Simulation summary

1. In3Al2As5 (space group R3m): r2SCAN calculated electronic band gap 0.72 eV
2. Ge1 Si1 Ti2 Zr2 (space group #99), (001) biaxial strain, ε = -1%: r2SCAN calculated electronic band gap 0.00 eV